First-principles data

| Crystal | Space group | Case | Method | Energy of substitution [eV] |
|---|---|---|---|---|
| IrO2 | Pa-3 | Se substituting for Ir, 1 in 16 | DFT-PBEsol | 1.34 |